Task: estimate the PBEsol on rescaled r²SCAN geometries result for C trapped at a vacancy of Zr in ZrSi2 (space group Cmcm) (remark: not checked against measurements).
Answer: base-10 logarithm of the number of vacancies per host atom needed to bind half of the carbon atoms at 100 °C -15.8, base-10 logarithm of the number of vacancies per host atom needed to bind half of the carbon atoms at 400 °C -9.1 and base-10 logarithm of the number of vacancies per host atom needed to bind half of the carbon atoms at 800 °C -5.9

Q: What does DFT-HSE06 give for a Si dangling bond (backed by two Si and one Ge, a centre of the Pb family) with N in place of the Si near the interface of SiO2 on Si0.5Ge0.5(001) strained to Si (0.9 Å into the Si0.5Ge0.5 from interface 1) (remark: one site in one model)?
A: The total spin magnetization in charge state -1 is 1 μB, the shortest bond length of the N atom, to Si, charge state -1 is 1.662 Å, the Q(N) from IAO analysis, charge state -1 is -1.06 e and the maximum on-site spin moment from Hirshfeld partitioning, on Ge, charge state -1 is 0.31 μB.

Q: What does HSE06 ΔSCF on r²SCAN+rVV10 geometries give for a surface O atom (bonded to 2 H and 2 La; donating an H bond to O; 0.2 Å above the adsorbate-free surface's top heavy atom) beside reacted B2H6 (rearranged) on hydroxylated hexagonal La2O3(0001), with 10.0 OH per nm² (coverage 0.83 per nm²) (remark: its lab check passed, but had no case like this; one of several forms of this termination; the surface is metastable, as it has a lower form; other products may be lower; a little less sure, as it converged slowly)?
A: The EB(O 1s) (adsorbate-free surface E_vac = 0, calibrated to one experimental line) is 536.37 eV.

Q: What does rev-vdW-DF2 give for the decomposition of surface-bound CHCC(O)CHCHCC to surface-bound CHCCCHCHCC and oxygen adatom on Rh(100) (remark: not checked against measurements)?
A: The energy change of the surface reaction, each species adsorbed on its own is -0.19 eV.

Task: estimate the HSE06 on r²SCAN geometries result for an O atom (bonded to 2 Ga and 1 Zn at 1.85 to 2.02 Å) in amorphous Ga-Zn oxide (Ga:Zn = 1:2) (defect-free, quenched sample 6) (remark: such values missed their lab check; a learned potential made the glass).
Answer: ¹⁷O quadrupolar coupling constant C_Q 5.27 MHz

Q: What does r²SCAN+rVV10 give for the band of the Hf-C stretch of CH3 bonded to Hf (mixed with the torsion of OH bonded to Si; one mode per cell) at the reacting site after the step O-H* + HfCp2Me2 → O-Hf(C5H5)2Me* + CH4 on hydroxylated (101) face of α-cristobalite SiO2 with 4.9 OH nm⁻² present as single silanols (simulation cell of 1.6 nm²) (remark: not checked against measurements; the product may have lower forms)?
A: The surface-normal component of the infrared intensity per cell is 0.2 km/mol.

Q: What does r²SCAN+rVV10 give for the band of the antisymmetric C-H stretch of CH3 bonded to three Ru (2 modes per cell) at the reacting site after the step NMe2* → NMe* + CH3* (earlier: NMe2 is adsorbed alone) on adsorbate-free Ru(0001) (simulation cell of 1.0 nm²) (remark: such values missed their lab check in r2SCAN+rVV10; the product may have lower forms)?
A: The min. harmonic freq. in the band is 2836 cm^-1 and the harmonic wave number of the uppermost mode in the band is 2851 cm^-1.

Task: estimate the HSE06 on r²SCAN geometries result for a Ga atom (bonded to 4 O at 1.78 to 1.97 Å) in amorphous In-Ga-O with In:Ga = 1:2 (quenched structure 8, no defects) (remark: such values missed their lab check; a learned potential made the glass).
Answer: gallium-71 quadrupolar coupling C_Q -30.3 MHz

Q: What does rev-vdW-DF2 give for AlH3(N(CH3)3)* on Cl-precovered Mo(110) (8.0 Cl/nm²) (A = 1.12 nm²) (remark: the layer rearranges into a higher form than its reference, and a lower one may exist; it may split as it lands)?
A: The shortest adsorbate-to-substrate Al–Mo bond distance is 2.65 Å, the shortest adsorbate-to-substrate H–Mo bond distance is 1.83 Å, the Al–N bond length in the adsorbate is 2.03 Å, the C–N bond length in the adsorbate is 1.49 Å and the r_max(Al–H), adsorbate-internal bonds is 1.94 Å.

Task: estimate the DFT-r2SCAN result for Zn on Ga's site next to interstitial Li in β-Ga2O3 (space group C2/m) (in its lowest form at each charge) (remark: not checked against measurements).
Answer: lowest eigenvalue of the elastic dipole tensor in charge state 0 (positive for lattice expansion) 4.0 eV, intermediate eigenvalue of the elastic dipole tensor in charge state 0 (positive for lattice expansion) 8.0 eV and highest principal component of the elastic dipole tensor, P_max (charge state 0, positive for expansion of the host) 15.1 eV

Q: What does DFT-r2SCAN give for an O atom (bonded to 2 In and 1 Ga; 2.72 Å from the defect) at an O vacancy with one H 2.8 Å away (charge -1; as H on metal; the missing O was bonded to 2 In and 2 Ga; the metals nearest to the vacant site are In at 1.8 Å, Ga at 1.9 Å, In at 2.2 Å, Ga at 2.5 Å and Ga at 3.6 Å) in amorphous In-Ga oxide (In:Ga = 2:1) (remark: not checked against measurements; a learned potential made the glass; metals trap two of the electrons, and in HSE06 such forms are almost never as stable as charge +1; includes a lasting rearrangement of the glass; without the cell's charged background, about 0.2 eV higher per unit of positive charge; with the core hole its sign may differ)?
A: The initial-state chemical shift of the O 1s binding energy from its mean in the defect-free film is -0.21 eV and the defect-induced initial-state shift in the O 1s binding energy of the same atom is -0.09 eV.

Task: estimate the DFT (LDA) result for perovskite GdScO3 ((110) film at -2% biaxial strain, space group Pnma, pseudocubic axes a ≤ b) (remark: the same calculation in r2SCAN+rVV10 missed its lab check; r2SCAN+rVV10 missed a lab check of how strain shifts anatase's soft mode).
Answer: soft phonon frequency for polarization along a 173 cm^-1, frequency of the soft mode polarized along b 173 cm^-1, ω_soft (E ∥ c) 136 cm^-1, ratio of the soft-mode dielectric strength to the ionic permittivity along a 0.28, Δε_soft/ε_ion along b 0.28 and relative contribution of the soft mode to the lattice dielectric constant along c 0.62

Task: estimate the DFT-HSE06 result for an O vacancy near the interface of amorphous La2O3 on amorphous HfO2 (3.5 Å into the amorphous La2O3 from interface 1, at a site bonded to 4 La) (remark: one site in one model).
Answer: total spin magnetization in charge state -2 0.00 μB, nearest La–La spacing across the vacancy for q = -2 3.67 Å and maximum on-site spin moment from Hirshfeld partitioning, on La, charge state -2 0.17 μB

Task: estimate the r²SCAN+rVV10 result for an O atom (in C5CrO5; bonded to C; 2.7 Å above the adsorbate-free surface's top heavy atom; one of 4 alike) of the adsorbed product of the step Cr(CO)6 → Cr(CO)5* + CO on hydroxylated α-Al2O3(0001) (15.3 bridging OH/nm²) (coverage = 0.73/nm2) (remark: the product may have lower forms).
Answer: O-C bond distance 1.15 Å

Q: What does binary-encounter-Bethe (BEB) theory on G0W0 levels//ωB97X-D3(BJ) give for gaseous Zr(NMe2)2 (name: bis(dimethylamido)zirconium) (remark: not checked against measurements; a ground state's spin is unsure; spin-contaminated)?
A: The Maxwellian-averaged ionization rate coefficient at an electron temperature of 2 eV is 4e-15 m³/s, the Maxwellian-averaged ionization rate coefficient at an electron temperature of 3 eV is 1.6e-14 m³/s, the Maxwellian-averaged ionization rate coefficient at an electron temperature of 5 eV is 6e-14 m³/s and the Maxwellian-averaged ionization rate coefficient at an electron temperature of 10 eV is 2.2e-13 m³/s.

Task: estimate the TASK result for a vacant S site near the interface between a monolayer of MoS2 and its h-BN overlayer (interface 1, 1.5 Å deep in the monolayer MoS2) (remark: one site in one model; the defect moves or rebonds away from this site; includes a wider rearrangement of the stack; a broken-symmetry spin state; the same calculation in HSE06 missed its lab check).
Answer: thermodynamic charge transition level ε(0/-1) relative to the valence band maximum of monolayer MoS2 1.38 eV

Q: What does DFT-r2SCAN give for an O atom (bonded to 3 In; to 4 In without the defect; 3.42 Å from the defect) at interstitial H (charge +1; as a hydroxyl; nearest metals In at 2.4 Å, In at 2.6 Å, Ga at 2.8 Å, In at 2.8 Å and In at 3.0 Å) in amorphous In-Ga-O with In:Ga = 3:1 (remark: such values missed their lab check; a learned potential made the glass; includes a lasting rearrangement of the glass)?
A: The ¹⁷O quadrupolar coupling constant C_Q is 4.57 MHz and the asymmetry parameter η of the electric field gradient tensor is 0.67.

Q: What does PBEsol ΔSCF on r²SCAN+rVV10 geometries give for a surface Cu atom (bonded to 6 Cu, and to 2 O of the adsorbate; 1.0 Å above the adsorbate-free surface's top heavy atom) beside the adsorbed product of the step O2 → O* + O* (O2 dissociates at its O-O bond) on adsorbate-free Cu(111) (coverage = 1.14/nm2) (remark: the product may have lower forms)?
A: The binding energy of the Cu 2p3/2 photoemission line (zero at the Fermi level, calibrated using one measured line) is 932.21 eV and the Cu 2p3/2 binding energy shift relative to the substrate peak is -0.60 eV.

Task: estimate the ωB97M-V/SMD//B3LYP-D4 result for the third intermediate in the aqueous cleavage of the Zr-O bond of ZrF3-OZr(OH)3 (a cluster model of ZrO2) by H2O2 (keeping its O-O bond) (3 further explicit waters, etchant at 1 mol/L, a path on which the metal first binds the new group; at this point: with the bond whole and a new group other than water on the metal).
Answer: Wiberg bond order (WBO) of the zirconium–oxygen bond to the leaving group 0.35

Task: estimate the r²SCAN ΔSCF on r²SCAN+rVV10 geometries result for a C atom (bonded to 2 H and C, and to Hf of the surface) of intact adsorbed C2H4 on pristine monoclinic HfO2(001) (coverage = 0.95/nm2) (remark: not checked against measurements; the surface is metastable, as it has a lower form; a bond of the surface opens).
Answer: C 1s binding energy minus that of C bonded to 2 H and C in gaseous C2H4 -2.13 eV, ΔBE_initial-state(C 1s) vs. C bonded to 2 H and C in C2H4(g) -0.28 eV and C 1s final-state shift vs. C with 2 H and one C as nearest neighbors in C2H4 vapor -1.85 eV

Q: What does DFT-r2SCAN give for a vacancy–Ag defect pair (V_Zn–Ag_Zn) in zincite (ZnO) (spin-polarized, total moment 1 μB at charge state -2 and 0 μB at charge state -3) (remark: the pair isn't bound at some charges; one charge would lose its carrier to a band; such values missed their lab check)?
A: The reorganisation energy λ for q = -2, starting at the q = -3 equilibrium geometry is 0.70 eV, the Huang–Rhys factor in charge state -2, starting from the geometry of charge state -3 is 35, the effective harmonic phonon energy of the q = -2 potential energy curve in the -2/-3 configuration coordinate diagram is 16 meV, the reorganisation energy λ for q = -3, starting at the q = -2 equilibrium geometry is 0.72 eV, the Huang–Rhys factor in charge state -3, starting from the geometry of charge state -2 is 29 and the effective harmonic phonon energy of the q = -3 potential energy curve in the -2/-3 configuration coordinate diagram is 20 meV.

Task: estimate the DFT-HSE06 result for Fe on Ga's site next to Zn on Ga's site in wurtzite GaN (space group P63mc) (charge 0, spin 2, about C1 symmetry, nucleus: N with 1 Fe at 1.95 Å and 3 Ga at 1.95 to 1.97 Å, 1.95 Å from the atom with the most spin).
Answer: ¹⁴N Fermi contact hyperfine constant 7.05 MHz, ¹⁴N anisotropic hyperfine constant b (A∥ = a + 2b) 1.47 MHz, ¹⁴N nuclear quadrupole coupling constant -0.76 MHz, ηQ 0.50, Voronoi spin population of the atom 0.162 electrons and s-orbital spin population in the atom's PAW sphere 0.011 electrons

Task: estimate the r²SCAN+rVV10 result for a shorted capacitor of polar (Pca21) ZrO2 (001) between RuAl(110) electrodes (8 cation planes thick, CsCl-type RuAl strained to fit the film, abrupt single-domain model, polarization counted from cubic fluorite, polarized from bottom to top, with one O moved from the film's outermost layer into the electrode at the bottom interface, one per 80 Å², neutral cell, planes counted from the interface that the polarization points away from) (remark: not checked against measurements).
Answer: defect-induced band shift in cation layer 1 with respect to the Fermi level -0.02 eV, defect-induced band shift in cation layer 2 with respect to the Fermi level -0.08 eV, defect-induced band shift in cation layer 3 with respect to the Fermi level -0.07 eV, defect-induced band shift in cation layer 4 with respect to the Fermi level -0.05 eV, defect-induced band shift in cation layer 5 with respect to the Fermi level -0.03 eV and defect-induced band shift in cation layer 6 with respect to the Fermi level -0.02 eV

Q: What does r²SCAN on HSE06 geometries give for a vacancy–Zr defect pair (V_N–Zr_Al) in wurtzite AlN (charge -1, spin 1/2, about Cs symmetry, nucleus: N with 4 Al at 1.88 to 1.92 Å, 4.12 Å from the atom with the most spin, mean of 2 alike) (remark: in a test radical the isotropic part was over 25% off the all-electron value)?
A: The ¹⁴N Fermi contact hyperfine constant is 3.56 MHz and the ¹⁴N anisotropic hyperfine constant b (A∥ = a + 2b) is 0.64 MHz.